Calculated properties

formula  method  remark  thermodynamic threshold energy at 0 K [eV]
gas-phase Br⁺ formation via e⁻ + BaBr → Ba + Br⁺ + 2e⁻  PBE0-D3(BJ)//ωB97X-D3(BJ)  not checked against measurements  15.93
gas-phase dissociative electron attachment e⁻ + Ta(CH2Ph)Cl4 → Ta(CH2Ph)Cl3⁻ + Cl  r²SCAN-D4//ωB97X-D3(BJ)  not checked against measurements  2.05